First-principles data

| formula | case | method | remark | EB(Cu 2p3/2) (EF = 0, calibrated to one experimental line) [eV] | EB(Cu 2p3/2) − EB(substrate Cu 2p3/2) [eV] |
|---|---|---|---|---|---|
| adsorbate-free Cu (110) facet | surface Cu atom (bonded to 7 Cu, and to N of the adsorbate; 0.1 Å above the adsorbate-free surface's top heavy atom; one of 2 alike) beside the adsorbed product of the step NH3 → NH2* + H* (NH3 dissociates at a bond to H), θ = 0.93 nm⁻² | RPBE ΔSCF on r2SCAN+rVV10 geometries | the product may have lower forms | 932.33 | -0.48 |